Simulation summary

## vitreous Nb2O5, one Ne atom, single-cell bottleneck in a ring containing 7 niobium and 7 oxygen atoms, center-to-nearest-atom distance 1.17 Å in the pristine glass, closest approach 2.35 Å between Ne and O
PBE0-D3(BJ) on r2SCAN+rVV10 geometries results
remark: not checked against measurements; a learned potential made the glass; bonds of the glass change; the top is approximate, as no saddle converged
activation energy of permeability (peak of the lowest-barrier path across the glass, gas-phase reference): 1.06 eV
overall diffusion barrier along the optimal minimum-energy path (MEP) through the glass, referenced to the lowest-energy site: 1.13 eV

## 4H-SiC(0001), with one H on each top Si atom, after adsorbing 6.1 HCl per nm², removal of one surface atom as SiHCl2(g), in-plane supercell area: 0.98 nm2
rev-vdW-DF2//r2SCAN+rVV10 results
remark: not checked against measurements; a rebuilt layer, which a real surface needn't reach; an upper bound; on the hexagonally stacked one of this polytype's two terraces
E_rem, lowest value among the sites found, any ligands sourced from the surface: 2.61 eV

## Ca (single atom) / free-standing 1L h-BN with tetravacancy (1 B + 3 adjacent atoms missing), at the saddle point for penetration through the sheet
r2SCAN+rVV10 results
sheet deformation energy: 0.44 eV

## the reaction CH3CHCH2* → CH2CHCH2* + H* on Rh(111) precovered with 9.9 CO per nm², 1.01 nm² cell
harmonic transition-state theory on rev-vdW-DF2 results
remark: this method missed its lab check on clean surfaces' barriers; any barrier to entering the layer is left out
log10 of the reactive sticking coefficient at 300 °C, neglecting site blocking by the layer: -4.1

## gas-phase reaction GaMe(OH)2 → GaMe(OH) + OH
a collision-limit estimate on PBE0-D3(BJ) results
remark: not checked against measurements
log10(k∞,max/s⁻¹) at 200 °C: -28.3
log10(k∞,max/s⁻¹) at 300 °C: -20.2
log10(k∞,max/s⁻¹) at 400 °C: -14.5

## amorphous HfO2 sandwiched between TiN(001) electrodes, mean line of the regular O atoms 3 to 5.5 Å from the metal in the amorphous HfO2 in a stack
r2SCAN ΔSCF results
remark: one small model of the interface; the stack has a lower, rebuilt form; the oxide's binding energies are probably too high
O 1s CEBE (zero at E_F, scale calibrated to one measured line): 531.38 eV

## gas-phase reaction Si(OCH3)3(CH2CH2CH3) + SiH(OSiH3)3 → SiH(OCH3)2(CH2CH2CH3) + Si(OCH3)(OSiH3)3, second reactant: a molecular model of a hydride; surface modeled: silica
transition-state theory with Eckart tunneling on PW6B95-D3(BJ)//ωB97X-D3(BJ) results
remark: not checked against measurements
log10 rate constant (cm3 molecule-1 s-1, 100 °C, high-P limit): -28.0
log10 rate constant (cm3 molecule-1 s-1, 200 °C, high-P limit): -25.7
log10 rate constant (cm3 molecule-1 s-1, 300 °C, high-P limit): -24.2
log10 rate constant (cm3 molecule-1 s-1, 400 °C, high-P limit): -23.1

## diamond-cubic Ge (Fd-3m), vacancy of Ge next to a vacancy of Ge, at the measured lattice, charge -1, spin 1/2, about Cs symmetry, nucleus: Ge with 4 Ge at 2.45 to 2.50 Å, 2.5 Å from the atom with the most spin, mean of 2 alike, the lower in isotropic coupling's size of 2 such
PBEsol on HSE06 geometries results
remark: this charge is never the stable one; another electronic state than HSE06's; may be spin-contaminated
net spin within the atom's Voronoi cell: 0.012 electrons